Within GGA-PBE, Cu₂S in Pn3̄m (remark: doubtful: it includes the strain energy of another functional's geometry) is found to have a ΔEf of -0.1 eV atom⁻¹. Measurements on Cu2S (α) find a formation enthalpy of -79.5 kJ/mol (298.15 K). Within PET-OMAD-S+D3(BJ) (machine-learned potential), GaIn₃Se₃S in P3m1 (+2.4% equibiaxial strain in (0001), other strain components zero) is found to have an energy difference ΔE with respect to the unstrained lattice of 8.992 meV per atom and a direction-averaged in-plane stress σip (positive for tension) of 2.219 GPa. CuCo₉ in Amm2 was studied in GGA-PBE, where its V/N equals 11 Å³ per atom. Ga₂InBN₄ in Cm (under 10 GPa) was studied in GGA-PBEsol, where its longest center-to-vertex distance in the B coordination polyhedron equals 1.759 Å and its relative volume variation equals -4.827 %. ScLaCaO₄ in I4mm was studied in MACE-MPA-0 (machine-learned potential) (remark: without LO-TO splitting), where its ω_max(Γ) equals 627 1/cm. HfZrS4 in P-4m2 was studied in PET-OMAD-S (machine-learned potential), where its V/N equals 20 Å³ per atom. A sheet of Mo₂SeS₃ (uniaxial Δa/a0 = +1.2%, with a the shortest lattice vector) was studied in GGA-PBEsol (remark: doubtful), where its ionisation energy equals 5.6 eV. NiScAs in F4̄3m was studied in MACE-MPA-0 (machine-learned potential), where its incompressibility equals 135 GPa. A sheet of VMoS₄ (-1.6% in-plane uniaxial strain perpendicular to the shortest lattice vector) was studied in GGA-PBEsol, where its work function equals 5.9 eV. α-cristobalite GeO2 in P41212 (+1.6% biaxial strain in the (110) plane, other dimensions held) was studied in GGA-PBEsol, where its average nearest-neighbor distance ⟨dNN⟩ equals 1.753 Å, its minimum distance from O to its nearest neighbors equals 1.753 Å and its longest center-to-vertex distance in the O coordination polyhedron equals 1.757 Å. Within GGA-PBEsol, Ni₂Co₂GeSi₃ in Pm is found to have an electronic DOS in a window of about ±0.2 eV centered on the Fermi energy of 0.335 states/eV per atom. AlBNSb in P3m1 was studied in DFT-LDA (remark: without LO-TO splitting), where its ω_max(Γ) equals 890 1/cm. Within optB88-vdW, TiNb2S4Se2 in P-3m1 (remark: doubtful: it includes the strain energy of another functional's geometry) is found to have a ΔEf of -1.2 eV atom⁻¹. Within GGA-PBE, rocksalt ZrN is found to have an electronic DOS in a window of about ±0.2 eV centered on the Fermi energy of 0.342 states/eV per atom, a Fermi velocity averaged over the Fermi surface of 9.990 10⁵ m/s, a modulus of rigidity (Hill average) of 147.1 GPa, a Young's modulus E in the Hill approximation of 369.0 GPa, a c11 of 524.7 GPa and a c12 of 112.3 GPa. When ZrN (Fm-3m) is measured, the shear modulus is 159 GPa (NaCl type), the Young's modulus is 510 GPa (fcc), the C11 is 471 GPa (rock salt) and the C12 is 88 GPa (rock salt). Within GGA-PBEsol, Ru₂SrBaO₆ in Amm2 (+1% [001] uniaxial strain) is found to have a V/N of 13 Å³ per atom. Within DFT-LDA, AuNi₃ in Imm2 (+0.5% equibiaxial strain in (010)) is found to have an electronic DOS in a window of about ±0.2 eV centered on the Fermi energy of 1.744 states/eV per atom, a Fermi velocity averaged over the Fermi surface of 1.689 10⁵ m/s, a spin polarisation of the electronic states near the Fermi level of -75.67 % and a largest on-site spin moment of 0.530 Bohr magnetons.